Simulation summary

* AgCuIn2S4 (I-42m): PET-MAD-S 1.6 (machine-learned potential) ΔEf -0.6 eV atom⁻¹
* HfScP2 (I4_1/amd, tetragonal), Zr_Hf center, 1/8 substitution: DFT-PBEsol energy of substitution -0.2 eV
* rhombohedral perovskite CoLaO3, Y_La center, 1/8 substitution: DFT-HSE06 energy of substitution 0.1 eV
* Cr2Ta2O11 (R-3m, rhombohedral): TM (remark: doubtful) directionally averaged hole effective mass (harmonic mean) 2.151 mₑ
* HfPdSb (Pnma), (010) surface, 10.9 Å film: r²SCAN+SOC (remark: doubtful: it includes the strain energy of another functional's geometry) surface energy per unit area 1.1 J/m2
* LaZrGe (I4/mmm), neutral Zr vacancy, 30-atom cell, from the pure elements: vdW-DF-cx (remark: doubtful: it includes the strain energy of another functional's geometry) formation energy 1.8 eV
* CoLaC2 (Cc, monoclinic): PBEsol+DMFT theoretical Eg 0.0 eV
* TiZr2HfS8 (P2, monoclinic), ultrathin sheet, number of layers: 2: rev-vdW-DF2 theoretical Eg 0.7 eV